{"formula": "GeSb2Te4", "case": "Ga on the Ge site in a sheet, site fraction 1/4", "xc": "HSE06", "calculated largest energy gap near the Fermi level [eV]": 0.571, "calculated highest occupied to lowest unoccupied eigenvalue gap [eV]": 0.000}